DFT results

PET-OMat-S (machine-learned potential) predicts that LiNi₂Si in Fm3̄m, #225 (remark: without LO-TO splitting) has a highest zone-center phonon frequency of 506 cm⁻¹. OFR2 gives Ti₃ZnAl₂ in P4/mmm, #123 a volume of 15.5 Å³ per atom.